Computed values

Within LDA, the point defect Y_Zn⁰ in Y₂AuZn [No. 123] (32-atom simulation cell) is found to have a density of states within about 0.4 eV of the Fermi level of 0.932 states/eV per atom. Within optPBE-vdW, the point defect B_N (site 2 of 4) in NbW₄CN₄ [No. 156] (on 1 of 16 sublattice sites) is found to have a density of states within about 0.4 eV of the Fermi level of 0.371 states/eV per atom. The point defect Pb_Sn in Sc₅Ga₂Sn [No. 69] (on 1 of 4 sublattice sites) was studied in r2SCAN+rVV10, where its density of states within about 0.4 eV of the Fermi level equals 0.926 states/eV per atom. Within HSE06, Al substituting for Mg (next to 3 In, 3 Ir, 4 Mg and 1 Ni) in Mg4IrNiIn2 [P-6m2] (6.25% Al) is found to have a density of states within about 0.4 eV of the Fermi level of 0.367 states/eV per atom.